Computed values

Task: estimate the a learned potential, in random cells that it relaxed and DFT didn't result for orthorhombic ZrGeSi2 (Cmcm) (pair: Ge Si).
Answer: E_ord (MLIP energies, cells relaxed with the MLIP and not DFT) 11 meV/atom

Q: What does a learned potential, in random cells that it relaxed and DFT didn't give for orthorhombic FeCuBa2O5 (Pmmm) (pair: Cu Fe)?
A: The E_ord (MLIP energies, cells relaxed with the MLIP and not DFT) is 50 meV/atom.